Mg4Sc5Au in P4/mmm by HSE03 => near-Fermi-level density of states (DOS, window half-width ≈ 0.4 eV) 0.750 states/eV per atom
TiCoSi in P4/nmm, neutral Ti-on-Si antisite, 24-atom cell by HSE06 => near-Fermi-level density of states (DOS, window half-width ≈ 0.4 eV) 0.508 states/eV per atom
AlBNSb in P3m1 by LDA => near-Fermi-level density of states (DOS, window half-width ≈ 0.4 eV) 0.118 states/eV per atom
TaPt2Se6 in P-3m1, Bi incorporated on the Ta sublattice (Bi_Ta), 1 in 4 by r2SCAN+D3(BJ) => near-Fermi-level density of states (DOS, window half-width ≈ 0.4 eV) 0.190 states/eV per atom
AgAuAl in Fmm2 by HSE12s => near-Fermi-level density of states (DOS, window half-width ≈ 0.4 eV) 0.210 states/eV per atom
RhPt2Bi4 in C2/m, neutral Bi vacancy (5-fold site), 28-atom cell by PBEsol => near-Fermi-level density of states (DOS, window half-width ≈ 0.4 eV) 0.519 states/eV per atom
Y2PtSi3 in P6/mmm, Au incorporated on the Pt sublattice (Au_Pt), 1 in 4 by PBEsol => near-Fermi-level density of states (DOS, window half-width ≈ 0.4 eV) 0.337 states/eV per atom
Fe2Co in P-3m1 by MS0 => near-Fermi-level density of states (DOS, window half-width ≈ 0.4 eV) 0.514 states/eV per atom, near-EF spin polarization -21.23 %, largest on-site spin moment 2.571 μB